Calculated properties

PET-MAD-S 1.6 (machine-learned potential) run on ordered In2As0.5P0.5Bi (space group I-4, tetragonal), (001) biaxial strain, ε = +0.75% finished: volume = 32.3 A^3/atom